compound	symmetry	method	mass density [g/cm3]	decomposition energy (negative if stable) [meV atom⁻¹]	cohesive energy [eV atom⁻¹]
ScTiSbO6	No. 182	r2SCAN+rVV10	4.94	121	5.98